First-principles data

dissociative ionization of gas-phase LaCl3(OH2) by electron impact to give LaCl2(OH2)⁺ + Cl + 2e⁻ was studied in ωB97M-V//ωB97X-D3(BJ) (remark: not checked against measurements), where its thermodynamic threshold energy at 0 K equals 10.81 eV. the gas-phase dissociation SiI(NMe2)3⁻ → Si(NMe2)3 + I⁻ was studied in ωB97M-V//ωB97X-D3(BJ) (remark: not checked against measurements; the ion is at best metastable; a dipole-bound anion wouldn't show in this basis), where its dissociation energy D_0 equals 0.38 eV. Within HSE06 on r2SCAN+rVV10 geometries, the (21-30)-plane 180° domain wall of wz-Al0.954Sc0.046N (IDB* inversion domain boundary, kinks every 2½ unit cells, wall step by motion of these kinks, one realization of random disorder on 216 sites) (remark: not checked against measurements) is found to have a σDW of 253 mJ/m². Within PBEsol + Boltzmann transport with a constant mean free path, SrPtIn4 [#63] (r2SCAN-relaxed structure, a < c < b) (remark: not checked against measurements) is found to have a [ρ(B) − ρ(0)]/ρ(0) (orbital, B ⊥ J, mean of three axes, Bλ = 100 T nm) of 3.5 %, a [ρ(B) − ρ(0)]/ρ(0) (orbital, B ⊥ J, mean of three axes, Bλ = 1000 T nm) of 63 %, an ordinary (orbital) longitudinal magnetoresistance averaged over three axes at a field–mean-free-path product of 100 T nm of 1.4 % and an ordinary (orbital) longitudinal magnetoresistance averaged over three axes at a field–mean-free-path product of 1000 T nm of 20 %. Within ωB97M-V without VV10//ωB97X-D3(BJ), gaseous InMe3 (name: trimethylindium (TMIn)) is found to have a μ_tot of 0.01 D. Within ωB97M-V//r2SCAN+rVV10, the reaction RuCp2 → Ru(C5H5)* + C5H5* (RuCp2 = bis(cyclopentadienyl)ruthenium) on a-HfO2 (6.7 OH/nm²) (lateral cell area: 1.19 nm²) (remark: r2SCAN+rVV10 missed its lab check on barriers; a higher saddle may lie on the way; a lower path may exist; crowded by its periodic images; one patch of a glass that a learned potential made; the saddle covers only part of the step; the saddle may be that of another motion) is found to have an activation energy from the adsorbed state of 2.88 eV and a TS energy relative to separated reactants of 1.73 eV. Within RPBE//rev-vdW-DF2, N transfer from adsorbed NHN to the Hf/N-terminated HfN(100) surface to give NH* and N* (remark: not checked against measurements; the program warned about an electronic state) is found to have a reaction energy relative to isolated adsorbed species, without coadsorbate interactions of -0.05 eV. Within PBE0-D3(BJ)//ωB97X-D3(BJ), the Ru(CO) + Cl channel of gas-phase RuCl(CO) dissociation (remark: not checked against measurements; a ground state's spin is unsure) is found to have a BDE(0 K) of 3.59 eV. Within LAK on r2SCAN geometries, an O atom (neighbours Zn at 1.95 Å (which has 4 O), Zn at 2.06 Å (4 O), In at 2.14 Å (4 O), In at 2.24 Å (6 O); 2.94 Å from the defect) at an O vacancy (charge +1; the missing O was bonded to 2 In and 1 Ga; nearest metals Ga at 1.6 Å, In at 2.0 Å, Zn at 3.2 Å, Zn at 3.3 Å and In at 3.3 Å) in amorphous In-Ga-Zn-O (In:Ga:Zn = 5:1:6) (remark: a learned potential made the glass; this form is never the stable one in HSE06) is found to have a s contribution to the local spin moment in the PAW sphere of 0.003 electrons and a p-orbital spin population in the atom's PAW sphere of 0.059 electrons. molybdenum segregated at the Ru(0001)∥Si-terminated 3C-SiC(111) coincidence interface (one solute atom per 0.76 nm², with SiC strained 1.4% and 1.4% to fit a 4:3 surface-cell match at 30° rotation) was studied in r²SCAN (remark: not checked against measurements; an idealized interface, with no sites tried inside the SiC), where its solute free-surface segregation energy, Ru fracture surface vs bulk Ru substitutional site (negative if favourable) equals -0.34 eV. A Ga atom (bonded to 4 O; 3.66 Å from the defect) at an O vacancy (charge +2; the missing O was bonded to 1 In, 1 Ga and 2 Zn; nearest metals In at 2.4 Å, Zn at 2.5 Å, Zn at 2.8 Å, Ga at 3.0 Å and Ga at 3.3 Å) in amorphous In-Ga-Zn oxide (In:Ga:Zn = 1:3:2) was studied in HSE06 on r2SCAN geometries (remark: such values missed their lab check; a learned potential made the glass), where its ⁷¹Ga QCC (C_Q) equals 19.4 MHz. The APB on (110) in NiAl [#221] (fault vector 1/2[1-11], laterally relaxed away from the ideal geometry, at 2% biaxial tension in the fault plane) was studied in LDA on r2SCAN geometries (remark: the same calculation in r2SCAN missed its lab check), where its planar fault energy equals 531 mJ/m². Within RPBE on rescaled r2SCAN geometries, an added oxygen atom in amorphous Ru50Ta50 (averaged over supercells, no ZPE correction) (remark: not checked against measurements; a learned potential made the glass) is found to have an absorption energy per atom at the most stable site relative to triplet-state O2 gas of -2.74 eV. Within DD-RSH-CAM, zinc-site gold in ZnO (remark: this method missed its lab check on levels) is found to have an E_ZPL (electron capture, initial charge +1) of 2.43 eV, a reorganization energy for electron capture by the q = +1 defect of 0.68 eV, an average phonon energy for electron capture in charge state +1 of 55 meV, a lower bound on the Huang–Rhys factor S for electron capture in charge state +1 of 12.4, a configuration-coordinate crossing-point barrier for electron capture by the +1 charge state of 1.13 eV and a PL peak position for radiative electron capture by the +1 charge state of 1.75 eV. Within rev-vdW-DF2, Al(CH3)I2(ads) → Al(CH3)I(ads) + I(ads) on the Mo(110) surface (remark: this method missed its lab check; a bond is so stretched that an adsorbate may be little more than its pieces; a pose with a barely broken bond is lower; the path may not begin at the reactant's pose) is found to have a barrier height from the adsorbed reactant to the transition state of 3.24 eV. V_O in TiN(111)/a-HfO2/TiN(111) with 5.2 additional O/nm² (site coordinated to 1 Hf and 3 Ti, 1.3 Å from the electrode's surface plane at interface 1, 8.6×10¹³ cm⁻²) was studied in PBEsol (remark: one site in one model; the defect moves or rebonds away from this site; not checked against measurements), where its defect formation energy for electrons exchanged with the electrode Fermi level, with respect to O2 molecules equals 5.62 eV, its energy to transfer this site's O into an inner interstitial site of the electrode (negative if energetically favourable) equals 6.73 eV, its scavenging energy for moving this site's O into an existing N vacancy in the electrode (negative = favourable) equals 1.10 eV and its energy cost of taking O from this site to the nearer interface (negative = energy gain) equals 0.35 eV. Within transition-state theory on rev-vdW-DF2 with r2SCAN+rVV10's prefactor, a single Ir_ad on clean Al2O3(0001) (α phase) (remark: the same calculation in r2SCAN+rVV10 missed its lab check on barriers; assumes that the spin changes freely along the path) is found to have a Γ_hop per path in the easiest direction at 25 °C of 130 s⁻¹, a Γ_hop per path in the easiest direction at 100 °C of 17000 s⁻¹, a Γ_hop per path in the easiest direction at 250 °C of 4.6e+06 s⁻¹ and a Γ_hop per path in the easiest direction at 400 °C of 1e+08 s⁻¹. A Zn atom (bonded to 4 O at 1.90 to 2.05 Å) in InGaZnO4 in the amorphous state (defect-free, melt-quenched sample 3) was studied in LAK on r2SCAN geometries (remark: such values missed their lab check; a learned potential made the glass), where its nuclear quadrupole coupling constant C_Q of ⁶⁷Zn equals 22.1 MHz. Within HSE06 on r2SCAN geometries, the Mo interstitial defect in hydrogenated a-C with 36 at.% H (charge q = +2, EF − E_VBM = Eg/2, mean of the per-cell minimum-energy sites) (remark: not checked against measurements; the glass is a bond-switching model; charge or spin leaves the guest in some cells) is found to have a formation energy with μ_Mo set to the energy of an isolated Mo atom of 0.38 eV. Within r2SCAN+rVV10 with HSE06 band edges, a molybdenum interstitial in ZnTe (growth conditions chosen to minimise the dopant's formation energy, Mo chemical potential 0 eV referenced to the element) (remark: a lower state may be missing; not checked against measurements) is found to have a formation energy at the VBM for charge state +2 of 2.07 eV, a formation energy at the VBM for charge state +1 of 2.78 eV, a formation energy at the VBM for charge state 0 of 4.09 eV, a formation energy at the VBM for charge state -1 of 6.72 eV, a formation energy at the VBM for charge state -2 of 9.04 eV and a formation energy at the VBM for charge state -3 of 11.71 eV. the gas-phase dissociative electron attachment e⁻ + AsH(NHMe)2 → AsH(NHMe)⁻ + NHMe was studied in PBE0-D3(BJ)//ωB97X-D3(BJ) (remark: not checked against measurements), where its thermodynamic threshold energy at 0 K equals 1.70 eV. (1-ethyl-1,4-cyclohexadiene)(ethylbenzene)ruthenium adsorbed on a full inhibitor layer of ethanol (bound by EtOH → C2H5O* + ½ H2; 5.7 per nm²) on clean Ru(0001) (lateral cell area: 1.57 nm²) was studied in transition-state theory on r2SCAN+rVV10 (remark: not checked against measurements; with estimated vibrations), where its Arrhenius activation energy of molecular desorption at 250 °C equals 0.65 eV, its log10 of the prefactor of molecular desorption in s⁻¹ at 250 °C equals 19.1, its decadic logarithm of the molecular desorption rate constant in s⁻¹ at 150 °C equals 11.4 and its decadic logarithm of the molecular desorption rate constant in s⁻¹ at 250 °C equals 12.9. pseudomorphic Ta/W(110) was studied in r2SCAN+rVV10, where its lattice misfit of the film to the substrate, relative to the film's own bcc (110) (positive = film under tensile strain) equals -4.0 %. R-type (parallel) bilayer InSe sliding from the AbbA BccB state to the AbbA CaaC state (compressed along the stacking direction at 2 GPa, stacking written bottom first, anions in caps) was studied in r2SCAN+rVV10 (remark: not checked against measurements), where its cell parameter a (kept at the isolated-layer value) equals 4.005 Å, its change in electrostatic potential difference across the slab (vacuum above minus vacuum below) equals 10.6 mV, its switchable 2D polarisation (half the magnitude of the change in vertical dipole per unit area) equals 0.047 pC/m, its sliding energy barrier equals 41.56 meV per unit cell, its areal sliding energy barrier equals 2.992 meV/Å² and its maximum interlayer shear stress equals 646 MPa. an isolated He⁰–La⁰ atom pair (putative electronic ground state) was studied in scalar-relativistic r2SCAN, where its energy separation of the two lowest-lying electronic configurations found at an internuclear distance of 0.4 Å equals 0.46 eV, its energy separation of the two lowest-lying electronic configurations found at an internuclear distance of 0.45 Å equals 0.23 eV, its energy separation of the two lowest-lying electronic configurations found at an internuclear distance of 0.5 Å equals 0.04 eV, its energy separation of the two lowest-lying electronic configurations found at an internuclear distance of 0.6 Å equals 0.28 eV, its energy separation of the two lowest-lying electronic configurations found at an internuclear distance of 0.7 Å equals 0.87 eV and its energy separation of the two lowest-lying electronic configurations found at an internuclear distance of 0.8 Å equals 0.93 eV. Interstitial oxygen in beta-Ga2O3 (charge -1, spin 1/2, about Ci symmetry, nucleus: Ga with 6 O at 1.87 to 2.11 Å, 3.43 Å from the atom with the most spin, mean of 2 alike) was studied in HSE06 (remark: this charge is never the stable one; the isotropic part lacks core polarization), where its Fermi contact term for ⁶⁹Ga equals -18.2 MHz and its ⁶⁹Ga anisotropic hyperfine parameter b (A∥ = a + 2b) equals 0.87 MHz. Within PBEsol, calcium-doped wurtzite ZnO (25% of cation sites) ((0001) film, 0% epitaxial strain, one Zn36Ca12O48 SQS supercell, single-domain state) (remark: not checked against measurements) is found to have a piezoelectric stress constant e33 of 1.71 C/m2, a piezoelectric stress constant e31 of -0.61 C/m2, a piezoelectric stress constant e15 of -0.42 C/m2 and an effective piezoelectric stress coefficient e31,f of a clamped film of -1.86 C/m2. Within B2GP-PLYP-D3(BJ)//ωB97X-D3(BJ), the gas-phase dissociative ionization e⁻ + GeMe3Br → GeMe2Br + CH3⁺ + 2 e⁻ (remark: not checked against measurements) is found to have a thermodynamic threshold energy at 0 K of 13.11 eV. Mn impurity at the Sigma 11 (332) symmetric tilt boundary about [1-10] in fcc Cu (on the Cu site under the strongest compression, 1 solute/1.20 nm²) was studied in r²SCAN (remark: this method missed its lab check), where its E_seg vs. substitutional solute in bulk Cu (E_seg < 0: segregation favored) equals 0.02 eV. Within r2SCAN+rVV10, the reaction CH3* + H* → CH4(g) (recombinative desorption) at two neighbouring rebonded atoms at a step's foot (Ge-CH3 and Ge-H) on otherwise H-saturated Si(001)(2×1) containing rebonded SB steps (4.73 nm² slab cell) (remark: this method missed its lab check on barriers; a state with two lone dangling bonds may have a lower, spin-polarized form) is found to have an activation energy Ea of 2.47 eV and a reverse activation barrier measured from the adsorbed final state of 1.28 eV. Within HISS, interstitial H in amorphous In-Ga-Zn-O with an In:Ga:Zn atomic ratio of 3:2:1 (structure 4, 174 atoms per cell) (remark: a learned potential made the glass; the activation energy is too high, to judge by measurements) is found to have a long-range diffusion barrier relative to the most stable site, q = +1 of 1.56 eV. The etch step XeF2(g) → F (on 1 Al) + XeF (on 1 Al) (XeF2 breaking its Xe-F bond) on clean Al(111) (lateral cell area of 1.10 nm²) was studied in r2SCAN+rVV10, where its zero-point energy correction to the reaction energy, from separated reactants to product equals -0.01 eV.